First-principles data

At the DFT-r2SCAN level, Li3BN2 (I41/amd) shows a mean Li Bader volume of 3.2 Å^3, a mean B Bader volume of 3.0 Å^3 and a mean N Bader volume of 21.4 Å^3. According to DFT-r2SCAN, monoclinic La2Fe3B5 (C2) has a mean La Bader volume of 21.1 Å^3, a mean Fe Bader volume of 11.8 Å^3 and a mean B Bader volume of 10.5 Å^3. At the DFT-r2SCAN level, rhombohedral Rb4NaF6 (R-3c) shows a mean Rb Bader volume of 25.3 Å^3, a mean Na Bader volume of 7.8 Å^3 and a mean F Bader volume of 17.2 Å^3. At the DFT-r2SCAN level, Zn2TiO4 (Fd-3m) shows a mean Zn Bader volume of 8.4 Å^3, a mean Ti Bader volume of 8.3 Å^3 and a mean O Bader volume of 12.5 Å^3. According to DFT-r2SCAN, Ag2PbCdF6 (P21/c) has a mean Ag Bader volume of 19.6 Å^3, a mean Pb Bader volume of 20.7 Å^3, a mean Cd Bader volume of 14.1 Å^3 and a mean F Bader volume of 14.2 Å^3. According to DFT-r2SCAN, Y5IrZn4 (P4/mmm) has a mean Y Bader volume of 16.7 Å^3, a mean Ir Bader volume of 29.5 Å^3 and a mean Zn Bader volume of 26.9 Å^3. According to r2SCAN+U, orthorhombic CuMn2O4 (Imma) has a mean Cu Bader volume of 12.5 Å^3, a mean Mn Bader volume of 7.5 Å^3 and a mean O Bader volume of 11.5 Å^3. At the r2SCAN+rVV10 level, ScZrSb2 (I41/amd) shows a mean Sc Bader volume of 12.1 Å^3, a mean Zr Bader volume of 16.3 Å^3 and a mean Sb Bader volume of 35.4 Å^3. According to r2SCAN+rVV10, SrAg2SiSe4 (I222) has a mean Ag Bader volume of 21.4 Å^3, a mean Sr Bader volume of 20.1 Å^3, a mean Si Bader volume of 8.1 Å^3 and a mean Se Bader volume of 31.4 Å^3. According to DFT-r2SCAN, tetragonal Hf5CuZn4 (P4/mmm) has a mean Hf Bader volume of 16.4 Å^3, a mean Cu Bader volume of 18.1 Å^3 and a mean Zn Bader volume of 18.7 Å^3. At the DFT-r2SCAN level, tetragonal WMnPt14 (P4/mmm) shows a mean W Bader volume of 12.2 Å^3, a mean Mn Bader volume of 9.4 Å^3 and a mean Pt Bader volume of 15.8 Å^3. According to DFT-r2SCAN, orthorhombic CaIr2O6 (Pnma) has a mean Ca Bader volume of 11.1 Å^3, a mean Ir Bader volume of 11.5 Å^3 and a mean O Bader volume of 11.8 Å^3. According to r2SCAN+rVV10, Ba2SnSe2S2 (P21/m) has a mean Ba Bader volume of 27.3 Å^3, a mean Sn Bader volume of 18.4 Å^3, a mean Se Bader volume of 39.7 Å^3 and a mean S Bader volume of 31.1 Å^3. At the r2SCAN+rVV10 level, monoclinic TlBa6I5 (C2/m) shows a mean Tl Bader volume of 62.5 Å^3, a mean Ba Bader volume of 32.3 Å^3 and a mean I Bader volume of 52.8 Å^3. At the r2SCAN+U level, LaCuNb2O7Cl (Pbam) shows a mean La Bader volume of 17.0 Å^3, a mean Cu Bader volume of 11.7 Å^3, a mean Nb Bader volume of 9.4 Å^3, a mean O Bader volume of 14.3 Å^3 and a mean Cl Bader volume of 29.4 Å^3. According to r2SCAN+rVV10, orthorhombic K2Pa2Te5 (Cmce) has a mean K Bader volume of 22.3 Å^3, a mean Pa Bader volume of 22.6 Å^3 and a mean Te Bader volume of 43.0 Å^3. At the DFT-r2SCAN level, trigonal YScNi2Ga2 (P-3m1) shows a mean Y Bader volume of 15.9 Å^3, a mean Sc Bader volume of 10.5 Å^3, a mean Ni Bader volume of 18.4 Å^3 and a mean Ga Bader volume of 19.4 Å^3. According to r2SCAN+rVV10, KYHgSe3 (Cmcm) has a mean K Bader volume of 21.7 Å^3, a mean Y Bader volume of 15.2 Å^3, a mean Hg Bader volume of 24.0 Å^3 and a mean Se Bader volume of 35.7 Å^3. According to r2SCAN+rVV10, hexagonal CsRbGd2Te4 (P-6m2) has a mean Cs Bader volume of 39.7 Å^3, a mean Rb Bader volume of 29.6 Å^3, a mean Gd Bader volume of 19.1 Å^3 and a mean Te Bader volume of 49.5 Å^3. At the DFT-r2SCAN level, Al2GeO5 (Cmcm) shows a mean Al Bader volume of 3.3 Å^3, a mean Ge Bader volume of 6.3 Å^3 and a mean O Bader volume of 13.2 Å^3. At the DFT-r2SCAN level, hexagonal HfFe3B2 (P6/mmm) shows a mean Hf Bader volume of 12.4 Å^3, a mean Fe Bader volume of 10.8 Å^3 and a mean B Bader volume of 9.1 Å^3. At the DFT-r2SCAN level, tetragonal Pd2AgAu3 (P4/mmm) shows a mean Pd Bader volume of 15.2 Å^3, a mean Ag Bader volume of 15.6 Å^3 and a mean Au Bader volume of 17.8 Å^3. At the r2SCAN+rVV10 level, cubic Y4SbTe3 (Pm-3m) shows a mean Y Bader volume of 17.1 Å^3, a mean Sb Bader volume of 42.4 Å^3 and a mean Te Bader volume of 40.4 Å^3. According to DFT-r2SCAN, cubic V3Al2C (P4_132) has a mean V Bader volume of 11.0 Å^3, a mean Al Bader volume of 12.4 Å^3 and a mean C Bader volume of 11.2 Å^3.